Q: What does SevenNet-0 (machine-learned potential) give for Li2TlAsSe2S2 in No. 42 (remark: doubtful: it relaxed to a cell whose proportions differ from the given one's by over 8%)?
A: The Hill shear modulus is 6.41 GPa, the Hill Young's modulus E_H is 17.39 GPa, the max. Γ phonon freq. (computed cell) is 327.9 1/cm, the ΔH_mix relative to Li2TlAsS4 (I-42m) and Li2TlAsSe4 (I-42m) is 3.633 meV atom⁻¹, the polycrystalline Poisson's ratio ν (Hill average) is 0.356 and the longitudinal acoustic velocity (polycrystalline average) is 2.562 km/s.